Calculated properties

A S-on-O substitution in monoclinic HfO2 (O site type: 3 × Hf at mean 2.08 Å, spin polarization 0 μB at q = +2 and 1 μB at q = +1) was studied in HSE06 (remark: it has rearranged away from the named sites; one charge is never the lowest (negative U); such values missed their lab check), where its emission linewidth at 0 K for electron capture by the +2 charge state equals 0.58 eV.